## Al1 Cu1 Sm1 (P-62m, #189)
DFT (r2SCAN) results
mean Bader charge (Sm): 1.36 e
mean Bader charge (Cu): -1.56 e
mean Bader charge (Al): 0.20 e

## Mg8Au2Sn (Cm)
DFT (r2SCAN) results
mean Bader charge (Mg): 1.42 e
mean Bader charge (Au): -4.09 e
mean Bader charge (Sn): -3.22 e

## K1 O3 Pd2 (R-3m, #166)
DFT (r2SCAN) results
mean Bader charge (K): 0.87 e
mean Bader charge (Pd): 0.98 e
mean Bader charge (O): -0.94 e

## As2 Au1 Nd1 (Pnma, #62)
DFT (r2SCAN) results
mean Bader charge (Nd): 1.65 e
mean Bader charge (Au): -0.30 e
mean Bader charge (As): -0.68 e

## Ag6 F12 Os1 (R-3, #148)
DFT (r2SCAN) results
mean Bader charge (Ag): 0.90 e
mean Bader charge (Os): 2.66 e
mean Bader charge (F): -0.67 e

## RbTlCdBr6 (P312)
r²SCAN+rVV10 results
mean Bader charge (Rb): 0.86 e
mean Bader charge (Tl): 1.18 e
mean Bader charge (Cd): 1.10 e
mean Bader charge (Br): -0.52 e

## Ca2 Co1 O4 (Immm, #71)
r²SCAN+U results
mean Bader charge (Ca): 1.59 e
mean Bader charge (Co): 1.69 e
mean Bader charge (O): -1.22 e

## Ba1 Ni1 Sn3 (I4mm, #107)
DFT (r2SCAN) results
mean Bader charge (Ba): 1.21 e
mean Bader charge (Ni): -0.51 e
mean Bader charge (Sn): -0.23 e

## Ga1 Ni1 Pd1 Pt1 (F-43m, #216)
DFT (r2SCAN) results
mean Bader charge (Ni): 0.29 e
mean Bader charge (Pd): -0.30 e
mean Bader charge (Pt): -0.79 e
mean Bader charge (Ga): 0.80 e

## Ga4 Li1 O8 V1 (C2/m, #12)
r²SCAN+U results
mean Bader charge (Li): 0.90 e
mean Bader charge (Ga): 1.97 e
mean Bader charge (V): 1.95 e
mean Bader charge (O): -1.34 e

## Br2 Cl1 Pb1 Rb1 (I4/mcm, #140)
r²SCAN+rVV10 results
mean Bader charge (Rb): 0.89 e
mean Bader charge (Pb): 1.24 e
mean Bader charge (Br): -0.69 e
mean Bader charge (Cl): -0.75 e

## Mo6 S8 Sc1 (R-3, #148)
DFT (r2SCAN) results
mean Bader charge (Sc): 1.87 e
mean Bader charge (Mo): 0.98 e
mean Bader charge (S): -0.97 e